First-principles data

Compound, Functional, Remark, Activation barrier from the adsorbed reactant [eV]
the reaction CH3C(C)C* → CH2C(C)C* + H* on Ru(10-15), rev-vdW-DF2, this method missed its lab check, 0.53